DFT results

| crystal | space group | system | theory | remark | result | lab value |
|---|---|---|---|---|---|---|
| titanium orthosilicate | P-42_1m | (100)-oriented surface, 8.7 Å film | r²SCAN | - | VBM depth below vacuum 8.00 eV | - |
| Ta3MoAs4P4 | Cm | V_Ta× (next to 5 As, 3 P and 3 Ta), 36-atom cell | r²SCAN+SOC | - | N(E) within ~0.4 eV of EF 0.317 states/eV per atom | - |
| In6AsSb5 | P4mm | As_Sb× (site 2 of 5), 24-atom cell, from the pure elements | LDA | doubtful: it includes the strain energy of another functional's geometry | energy of formation 0.16 eV | - |
| Cd7Se5Te2 | I-4m2 | Cd_Te×, 28-atom cell | r²SCAN | doubtful: the moment doesn't fit the electron count, so bands are partly filled on this k-mesh | theoretical largest Eg near the Fermi energy 0.409 eV; theoretical HOMO-LUMO gap 0.000 eV | - |
| CaSn2Te3 | P-3m1 | - | HSE06 | - | electron band mass 0.18 m0 | - |
| Sn3P4 | R-3m | (11-20) surface, 4.1 Å film | HSE06 | doubtful: it includes the strain energy of another functional's geometry | surface energy γ 0.41 J/m^2 | - |
| InAlN2 | Pna2_1 | (010)-oriented surface, 16.6 Å film | AM05 | - | theoretical minimum direct band gap 1.480 eV | Al0.5In0.5N (alloy, wurtzite, P63mc): optical gap = 2.56 eV (film, sputtered on sapphire, degenerate n-type 10^20-10^21 cm-3, Burstein-Moss shifted) |
| Al3NP2 | P-4m2 | Si_P (site 3 of 3), 1 in 16 | HSE06 | - | theoretical HOMO-LUMO gap 0.000 eV; largest atomic spin magnetic moment 0.219 Bohr magnetons | - |
| Sr6Ga5N | R-3c | V_Ga× (3-fold site), 24-atom cell, from the pure elements | GGA-PBEsol | - | energy of formation 1.49 eV | - |
| CaMgCu | Pbcm | - | GGA-PBEsol | - | theoretical band gap 0.00 eV | - |
| HfSnSe2Te2 | P-3m1 | - | r²SCAN+rVV10 | - | N(E) within ~0.4 eV of EF 0.143 states/eV per atom | - |
| Hf3Sn5B4N4 | Cm | - | PET-OMat-S (machine-learned potential) | doubtful: it relaxed to a cell whose proportions differ from the given one's by over 8% | ΔHf -0.18 eV atom⁻¹ | - |
| Ba3MgGe2 | Ibam | - | HISS | - | theoretical band gap 0.57 eV | - |
| bcc vanadium | - | Ag_V, 1 in 54 | r²SCAN | - | N(E) within ~0.4 eV of EF 1.485 states/eV per atom | - |
| Fe4ZnGa | C2/m | (110) surface, 14.0 Å film | r²SCAN | - | surface energy γ 2.34 J/m^2 | - |
| In3Al3P5Sb | Cm | Sb_In× (site 1 of 3), 36-atom cell, from the pure elements | SevenNet-0+D3(BJ) (machine-learned potential) | - | energy of formation 0.82 eV | - |
| silver aluminate | P6_3/mmc | (10-10)-oriented surface, 10.0 Å film | r²SCAN | - | electron affinity χ 3.85 eV | - |
| SnGeSe4 | P2_1/m | two-dimensional structure, 2 layers | HSE03 | doubtful: this k-mesh is coarse for a metal | electron affinity χ 5.53 eV | - |
| Mg5Au3 | I4/mcm | Zn substituting for Au (next to 10 Mg), 8.33% Zn | r²SCAN | - | N(E) within ~0.4 eV of EF 0.250 states/eV per atom | - |
| Ta5Pd | P4/mmm | - | GGA-PBEsol | - | volume 17.2 A^3/atom | - |
| LiYPo2 | R-3m | V_Li×, 28-atom cell | r²SCAN | - | average outward displacement of the defect's nearest neighbors -0.008 angstrom; largest displacement of a host atom 0.063 angstrom | - |
| La5YIn6 | Immm | (010)-oriented surface, 7.7 Å film | HSE06 | - | N(E) within ~0.2 eV of EF 0.560 states/eV per atom | - |
| YNiIn | P31m | Hf substituting for Y, 1 in 9 | r²SCAN | - | N(E) within ~0.4 eV of EF 0.658 states/eV per atom | - |
| Ir2CoGa4 | R-3m | Co_Ga× (13-fold site), 28-atom cell | r²SCAN | - | N(E) within ~0.4 eV of EF 0.432 states/eV per atom; degree of spin polarisation around EF -36.77 %; cell spin magnetic moment 7.337 Bohr magnetons; largest atomic spin magnetic moment 2.117 Bohr magnetons | - |
| LaHg2Zn | Fm-3m | Sn_Zn, 1 in 8 | r²SCAN | - | N(E) within ~0.4 eV of EF 0.423 states/eV per atom | - |
| RhSeI | P2_1/m | two-dimensional structure, 2 layers | SG4 | - | theoretical minimum direct band gap 1.020 eV | - |
| nickel dioxide | R-3m | two-dimensional structure, 4 layers | rVV10 | - | cleaving energy 0.46 J/m^2 | - |
| SnGe2Si3C2 | Cm | - | GGA-PBEsol | - | N(E) within ~0.4 eV of EF 0.213 states/eV per atom; energy relative to the composition-weighted average of Ge3Si3C2 and Sn3Si3C2 in their Pmm2 forms 39.70 meV/atom | - |
| Ca3La4 | I4/mmm | (101)-oriented surface, 11.1 Å film | r²SCAN+D3(BJ)+SOC | - | theoretical band gap 0.00 eV | - |
| eulytite-type bismuth germanate | - | Mg_Ge, 1 in 6 | SevenNet-l3i5 (machine-learned potential) | - | ΔE_sub 1.62 eV | - |
| Nb3Ni5Sb5 | C2 | Mo_Nb (site 1 of 2), 1 in 6 | MACE-MPA-0 (machine-learned potential) | - | ΔE_sub 1.23 eV | - |
| Nb2Cr3Al | R-3m | neutral Nb-on-Cr antisite, 24-atom cell, from the pure elements | SevenNet-l3i5 (machine-learned potential) | - | energy of formation 0.85 eV | - |